[scalar-relativistic Hartree-Fock] isolated neutral Zn–Lu diatomic system, lowest electronic state found, relative to the separate atoms (remark: not checked against measurements): V(r = 1.4 Å) = 29.24 eV, V(r = 1.5 Å) = 20.30 eV, V(r = 1.6 Å) = 14.41 eV, V(r = 1.8 Å) = 7.616 eV, V(r = 2 Å) = 4.145 eV, V(r = 2.2 Å) = 2.315 eV